Calculated properties

When the (0001) surface of Ba2Y2Cu13 (R-3m) is calculated with r2SCAN, the work function φ is 2.3 eV.
When the (0001) CaAl2Si2 surface (#164) is calculated with PBE, the work function φ is 4.4 eV.
We ran r2SCAN+rVV10 on the (021) surface of Pd3AuH2 (Cmmm) and found that its work function φ is 5.5 eV.
When the (010) Mg3Pd5 surface (#55) is calculated with r2SCAN, the work function φ is 4.0 eV.
When the (100) Y2MgOs surface (#225) is calculated with r2SCAN+rVV10, the work function φ is 3.3 eV.
We ran r2SCAN on the (110) AcZnSi surface (#109) and found that its work function φ is 3.2 eV.
When the (150) surface of WAlB (Cmcm) is calculated with r2SCAN, the work function φ is 4.6 eV.
When the (211) surface of Zr2Fe (I4/mcm) (no spin) is calculated with PBE, the work function φ is 3.8 eV.
We ran r2SCAN+rVV10 on the (10-10) scandium polonide surface (#194) and found that its work function φ is 3.6 eV.
When the (101) BaThRu4B4 surface (#22) is calculated with r2SCAN, the work function φ is 3.2 eV.
When the (111) Ba3Pb5 surface (#63) is calculated with PBE, the work function φ is 2.5 eV.
When the (111) La3Sb surface (#221) is calculated with PBE, the work function φ is 2.9 eV.
When the (331) fluorite-type copper dialuminide surface is calculated with r2SCAN, the work function φ is 4.4 eV.
When the (010) Li2BaGe surface (#59) is calculated with PBE, the work function φ is 2.5 eV.
When the (001) NaHf4Tc3Au2 surface (#123) is calculated with r2SCAN, the work function φ is 1.8 eV.
We ran r2SCAN on the (101) surface of beta-Sn (I41/amd) and found that its work function φ is 4.2 eV. In the lab, Sn (I41/amd) shows a work function of 4.4 eV (W0 in W = W0 + alpha T, extrapolated to 0 K, thermionic emission).
When the (103) La2AuO2 surface (#139) is calculated with r2SCAN+rVV10, the work function φ is 2.4 eV.
When the (001) LaIn2 surface (#74) is calculated with r2SCAN+rVV10, the work function φ is 2.9 eV.
When the (112) AcAlSi surface (#12) is calculated with r2SCAN, the work function φ is 3.6 eV.
We ran r2SCAN+rVV10 on the (110) Sc3AlH surface (#221) and found that its work function φ is 2.9 eV.
We ran r2SCAN on the (100) Ca4Cu3Si3 surface (#11) and found that its work function φ is 2.5 eV.
When the (102) LaNiSb2 surface (#129) (spin polarisation off) is calculated with r2SCAN+rVV10, the work function φ is 4.0 eV.
When the (001) CsAu2Sn2 surface (#139) is calculated with r2SCAN, the work function φ is 1.8 eV.
We ran r2SCAN on the (112) WNiP surface (#62) (spin polarisation off) and found that its work function φ is 4.7 eV.
We ran r2SCAN on the (011) B19 WIr surface and found that its work function φ is 4.7 eV.
We ran r2SCAN on the (111) ditantalum boride surface (#63) and found that its work function φ is 4.6 eV.
When the (110) ThNiSi surface (#109) (spin polarisation off) is calculated with r2SCAN+rVV10, the work function φ is 3.6 eV.
When the (100) LaIrGaSnSi surface (#129) is calculated with r2SCAN, the work function φ is 4.0 eV.
When the (001) Ti2Os surface (#139) is calculated with PBE, the work function φ is 3.9 eV.
When the (110) surface of Ba2Pt (Pnnm) is calculated with PBE, the work function φ is 2.5 eV.
When the (010) NbMo2Re surface (#71) is calculated with r2SCAN+rVV10, the work function φ is 4.6 eV.
When the (110) RhPb2 surface (#140) is calculated with PBE, the work function φ is 3.9 eV.